| Formula | Method | Remark | Rate per path of descending the step by a hop (25 °C) [s⁻¹] | Rate per path of descending the step by a hop (100 °C) [s⁻¹] | Rate per path of descending the step by a hop (250 °C) [s⁻¹] | Rate per path of descending the step by a hop (400 °C) [s⁻¹] |
|---|---|---|---|---|---|---|
| Ag/Ti(0001) (single adatom, B step, triangular microfacet) | transition-state theory on RPBE with PBEsol's prefactor | the same calculation in r2SCAN+rVV10 missed its lab check on barriers | 280 | 22000 | 3.2e+06 | 5.1e+07 |
| single zinc adatom at a close-packed step of Ta(110) | transition-state theory on PBEsol | the same calculation in r2SCAN+rVV10 missed its lab check on barriers | 320000 | 7.1e+06 | 2.4e+08 | 1.7e+09 |